Calculated properties

Q: What does PBE0-D3(BJ) give for the gas-phase reaction Rh(iPr-amd)(chd) → Rh(chd) + iPr-amd (chd: 1,3-cyclohexadiene, iPr-amd: N,N'-diisopropylacetamidinato) (remark: not checked against measurements; a structure keeps a stray imaginary mode)?
A: The bond dissociation enthalpy at 298 K is 404.9 kJ/mol and the ΔS(298 K, 1 bar) for the reaction is 216 J/(mol K).

Q: What does ωB97M(2)//PBE0-D3(BJ) give for the gas-phase reaction AuCl(NH3) → AuCl + NH3 (remark: this method missed its lab check)?
A: The bond dissociation enthalpy at 298 K is 195.1 kJ/mol.

Task: estimate the CCSD(T)//PBE0-D3(BJ) result for the gas-phase reaction Mo(OH)6 → Mo(OH)5 + OH (remark: not checked against measurements).
Answer: bond dissociation enthalpy at 298 K 216.0 kJ/mol

Task: estimate the ωB97M-V//PBE0-D3(BJ) result for the gas-phase reaction Si(vinyl)(OMe)3 → Si(OMe)3 + vinyl (remark: not checked against measurements).
Answer: bond dissociation enthalpy at 298 K 445.7 kJ/mol, reaction Gibbs free energy at 298 K and 1 bar 391 kJ/mol, reaction Gibbs free energy at 500 K and 1 bar 354 kJ/mol and reaction Gibbs free energy at 700 K and 1 bar 317 kJ/mol

Q: What does ωB97M(2)//PBE0-D3(BJ) give for the gas-phase reaction InCl2(OPh) → InCl2 + OPh (remark: not checked against measurements)?
A: The bond dissociation enthalpy at 298 K is 226.9 kJ/mol.

Task: estimate the r2SCAN-D4//PBE0-D3(BJ) result for the gas-phase reaction BMe2F → BMe2 + F (remark: not checked against measurements).
Answer: bond dissociation enthalpy at 298 K 690.5 kJ/mol

Task: estimate the PBE0-D3(BJ) result for the gas-phase reaction TeMe(nPr) → TeMe + nPr (remark: spin-orbit coupling is treated only roughly).
Answer: bond dissociation enthalpy at 298 K 209.3 kJ/mol and ΔS(298 K, 1 bar) for the reaction 170 J/(mol K)

Task: estimate the PBE0-D3(BJ) result for the gas-phase reaction InHF2 → InHF + F (remark: not checked against measurements).
Answer: bond dissociation enthalpy at 298 K 450.2 kJ/mol and ΔS(298 K, 1 bar) for the reaction 136 J/(mol K)

Q: What does ωB97M-V//PBE0-D3(BJ) give for the gas-phase reaction MoCl3(OiPr)2 → MoCl3(OiPr) + OiPr (remark: not checked against measurements; unsure, as CCSD(T) disagrees)?
A: The bond dissociation enthalpy at 298 K is 255.8 kJ/mol, the reaction Gibbs free energy at 298 K and 1 bar is 194 kJ/mol, the reaction Gibbs free energy at 500 K and 1 bar is 152 kJ/mol and the reaction Gibbs free energy at 700 K and 1 bar is 109 kJ/mol.

Task: estimate the ωB97M(2)//PBE0-D3(BJ) result for the gas-phase reaction CuCl(C2H4) → CuCl + C2H4 (remark: this method missed its lab check).
Answer: bond dissociation enthalpy at 298 K 183.7 kJ/mol

Q: What does PBE0-D3(BJ) give for the gas-phase reaction Sn(triaz)2 → Sn(triaz) + triaz (triaz: 1,3-diisopropyltriazenido) (remark: not checked against measurements)?
A: The bond dissociation enthalpy at 298 K is 273.4 kJ/mol and the ΔS(298 K, 1 bar) for the reaction is 230 J/(mol K).

Task: estimate the r2SCAN-D4//PBE0-D3(BJ) result for the gas-phase reaction Sr(iPr-fmd)2 → Sr(iPr-fmd) + iPr-fmd (iPr-fmd: N,N'-diisopropylformamidinato) (remark: not checked against measurements).
Answer: bond dissociation enthalpy at 298 K 396.9 kJ/mol

Q: What does ωB97M(2)//PBE0-D3(BJ) give for the gas-phase reaction ScCl → Sc + Cl (remark: not checked against measurements; a ground state's spin is unsure)?
A: The bond dissociation enthalpy at 298 K is 427.7 kJ/mol.

Q: What does ωB97M(2)//PBE0-D3(BJ) give for the gas-phase reaction Sn(CF3)Cl3 → Sn(CF3)Cl2 + Cl?
A: The bond dissociation enthalpy at 298 K is 359.0 kJ/mol.

Task: estimate the ωB97M(2)//PBE0-D3(BJ) result for the gas-phase reaction InCl2(SMe) → InCl2 + SMe (remark: not checked against measurements).
Answer: bond dissociation enthalpy at 298 K 274.7 kJ/mol

Task: estimate the PBE0-D3(BJ) result for the gas-phase reaction InMe(OMe)2 → In(OMe)2 + Me (remark: not checked against measurements).
Answer: bond dissociation enthalpy at 298 K 245.1 kJ/mol and ΔS(298 K, 1 bar) for the reaction 138 J/(mol K)